Simulation summary

* SiO2 on Si(001) (model 3), Si atom (bonded to 1 H at 1.59 Å and 3 Si at 2.33 to 2.34 Å; bonded to the added H; 8.6 Å into the Si from the interface) at interstitial H (charge +1; 8.3 Å into the Si from the interface) in a stack: HSE06 ΔSCF (remark: atoms' shifts narrowly missed their lab check; one small model of the interface; the frozen core made Si's shifts 12% too large in test molecules) Si 2p chemical shift relative to the same atom in the absence of the defect 1.12 eV